Within r²SCAN, with independent particles, ScPtIn [#189] (gap: HSE06) is found to have a film thickness required to reach an optical density of 3 at 193 nm of 54 nm, a film refractive index at 193 nm of 1.30 and a 193 nm k value of the film of 2.03.
Sr3CaSi8 [#155] (gap: HSE06) was studied in r²SCAN, with independent particles, where its film thickness required to reach an optical density of 3 at 193 nm equals 53 nm, its film refractive index at 193 nm equals 0.96 and its 193 nm k value of the film equals 2.15.